Simulation summary

r2SCAN predicts that InPt₅Sc₆ (Cmmm) has a mean Bader charge (Sc) of 1.64 e, a mean Bader charge (Pt) of -1.86 e and a mean Bader charge (In) of -0.54 e.
r2SCAN predicts that Ga₂RuV₅ (P4̄m2) has a states at the Fermi level per eV per atom of its element (V 3d) of 1.34, a states at the Fermi level per eV per atom of its element (Ru 4d) of 0.36, a states at the Fermi level per eV per atom of its element (Ga 4s) of 0.021 and a states at the Fermi level per eV per atom of its element (Ga 4p) of 0.27.
r2SCAN predicts that MnSc₆Sn₂ (P6̄2m) has a site moments (Mn) of -3.50 μB and a site moments (Sn) of -0.05 μB.
r2SCAN gives NbPt₅Ti₆ (P2/m) a magnetic moment of 0.00 μB per atom.
r²SCAN+rVV10 predicts that C9H11MnN9O2 (C2/c) has an elastic constant (C11) of 36.1 GPa, an elastic constant (C12) of 10.9 GPa, an elastic constant (C13) of 4.7 GPa, an elastic constant (C22) of 45.5 GPa, an elastic constant (C23) of 6.4 GPa and an elastic constant (C33) of 33.9 GPa.
r2SCAN predicts that As₄La₂Ni₃Ru (P4̄m2) has a field gradient Vzz (La) of 2.14 ×10²¹ V/m², a field gradient's asymmetry (La) of 0.31, a quadrupole coupling size (La) of 10.7 MHz, a highest NQR line (La) of 2.27 MHz, a field gradient Vzz (Ru) of -7.77 ×10²¹ V/m² and a field gradient's asymmetry (Ru) of 0.00.
r2SCAN gives K₃Mo₂O₈Rb (P3̄m1) a nearest neighbours (Mo–O) of 1.76 Å, a nearest neighbours (K–O) of 2.48 Å and a nearest neighbours (Rb–O) of 2.73 Å.
r2SCAN predicts that CuHfIrRh (Pmmm) has a mean Bader charge (Hf) of 1.79 e, a mean Bader charge (Rh) of -0.69 e, a mean Bader charge (Ir) of -1.08 e and a mean Bader charge (Cu) of -0.02 e.